With PBEsol + Boltzmann transport with a constant relaxation time, we obtain for SrPb [Cmcm] (r2SCAN structure, axes c < a < b) (remark: the same calculation in r2SCAN missed its lab check on Hall coefficients for a constant mean free path; a component's sign depends on the scattering that is assumed; so anisotropic that a polycrystal's value can lie far from the mean) an ordinary low-field Hall coefficient R_H for B ∥ a at 295 K (negative for electrons) of -14.6 ×10⁻¹⁰ m³/C, an ordinary low-field Hall coefficient R_H for B ∥ b at 295 K (negative for electrons) of 9.10 ×10⁻¹⁰ m³/C, a low-field ordinary Hall coefficient R_H at 295 K for B ∥ c of -1.00 ×10⁻¹⁰ m³/C and a directionally averaged low-field Hall coefficient R_0 at T = 295 K of -2.18 ×10⁻¹⁰ m³/C.